DFT results

Within r2SCAN, a Zn atom (bonded to 4 O; 3.13 Å from the defect) at an O vacancy (charge +2; the missing O was bonded to 2 Ga and 1 Zn; nearest metals Ga at 1.6 Å, Zn at 1.9 Å, Zn at 2.5 Å, Ga at 2.8 Å and Zn at 3.1 Å) in amorphous-phase InGaZnO₄ (remark: not checked against measurements; a learned potential made the glass; includes a lasting rearrangement of the glass; without the cell's charged background, about 0.2 eV higher per unit of positive charge; with the core hole its sign may differ) is found to have an initial-state Zn 1s core-level binding energy shift relative to the Zn average in the defect-free film of -0.20 eV and a Zn 1s binding energy shift in the initial-state approximation, relative to the same atom without the defect of -0.15 eV.